Computed values

DFT-r2SCAN run on W2MoSi6(1 1 0) surface in I4/mmm, #139, film thickness 4.5 Å finished: workfunction = 4.42 eV
PET-OMat-S (machine-learned potential) run on TiSnSe2Te2 in Pm, #6, neutral Se vacancy (VSe) (next to 2 Sn and 1 Ti), 24-atom cell, μi = μi(pure element) (remark: doubtful: it includes the strain energy of another functional's geometry) finished: E_form = 0.89 eV
DFT (LDA) run on Cs2ZrF6 in P-3m1, (10-10) surface, 21.4 Å film finished: surface energy σ = 0.24 J/m²
HSEsol run on MgZnTe2 in R3m, #160 finished: theoretical direct gap Eg,dir = 2.167 eV
DFT-PBEsol run on Ag(0 0 1) surface, film thickness 12.2 Å finished: mean distance to the closest neighbouring atom = 2.846 Å, distance between the top and bottom atomic planes of the slab = 10.06 Å, minimum interatomic distance = 2.837 Å
revPBE+D3(BJ) run on rock-salt LaTe(0 0 1) surface in Fm-3m, #225, film thickness 6.4 Å finished: surface energy σ = 0.68 J/m²
DFT-r2SCAN run on CaC2-type LuC2(1 0 0) surface, film thickness 7.0 Å finished: surface energy σ = 1.43 J/m²
HSE06@PBE run on Ca2SbCl in P3m1 finished: theoretical direct gap Eg,dir = 1.935 eV
WC run on In2Ga3PAs4 in Cm, #8, Sn substituting for Ga (SnGa) (site 2 of 3), on 1 of 9 sublattice sites (remark: doubtful: it includes the strain energy of another functional's geometry) finished: ΔE_sub = 0.82 eV
SevenNet-l3i5 (machine-learned potential) run on TaNbO5 in Immm, neutral Ta vacancy, 42-atom cell, from the pure elements finished: E_form = 16.65 eV
WC run on Pt4GeSi3 in Pm, #6 (remark: doubtful: the average over energy may be far from the value at the Fermi level itself, and can even change the other way) finished: DOS within ~0.4 eV of EF = 0.263 states/eV per atom
DFT (LDA) run on cubic K2PtBr6 finished: E_f = -1.30 eV atom⁻¹; vs experiment: formation enthalpy -1021.3 kJ/mol (298 K)